DFT results

| Crystal | Space group | System | Method | Remark | Result |
|---|---|---|---|---|---|
| AlB₃N₂As₂ | Cmm2, No. 35 | - | r2SCAN+SOC | - | density of states within about 0.4 eV of the Fermi level 0.207 states/eV per atom |
| K₂GeSeTe | P2₁/m, No. 11 | - | r²SCAN | - | mean distance from Ge to its nearest neighbour 2.395 Å |
| VRuIrPt | Pmmm, No. 47 | - | r²SCAN | - | bulk modulus 314 GPa |
| RbKBr2F2 | Cmcm | - | optB88-vdW | - | mean electron mass 1.15 electron masses |
| TiSe₃ | P2₁/m, No. 11 | strained +3.6% in shear between [010] and [100] | r2SCAN+D3(BJ) | without LO-TO splitting | top optical phonon 338 cm⁻¹ |
| KCuTe | P6₃/mmc, No. 194 | - | r²SCAN | - | energy of formation -0.7 eV per atom |
| Zr₅Zn | P6̄2m, No. 189 | - | HISS | - | elastic constant C33 174.9 GPa; elastic constant C44 55.54 GPa; Poisson's ratio (Hill average) 0.261; longitudinal speed of sound in a polycrystal 5.114 km/s; transverse speed of sound in a polycrystal 2.907 km/s; elastic Debye temperature 342.4 K |
| MgLaAgIn | F-43m | - | PET-OMAD-S (machine-learned potential) | - | shear modulus (Hill average) 5.37 GPa; Young's modulus (Hill average) 15.59 GPa; elastic constant C11 58.09 GPa; elastic constant C12 50.28 GPa; elastic constant C44 6.65 GPa; Poisson's ratio (Hill average) 0.451 |
| Al₄NAsSb₂ | R3m, No. 160 | - | r²SCAN | - | density of states within about 0.2 eV of the Fermi level 0.090 states/eV per atom |
| ordered Sc₀.₈Ga₀.₂N | Immm, No. 71 | - | PBEsol | - | lowest optical phonon at the zone centre (negative if imaginary) 91.54 cm⁻¹ |
| BeAg2SnTe4 | I-42m | +0.75% shear strain between [100] and [001] | r²SCAN | - | mean distance to the nearest neighbour 2.597 Å; shortest distance from Ag to its first shell of neighbours 2.769 Å; longest distance from Ag to its first shell of neighbours 2.771 Å |
| AgCNTe | Cm, No. 8 | - | DD-r2SCANH | - | computed band gap 3.6 eV |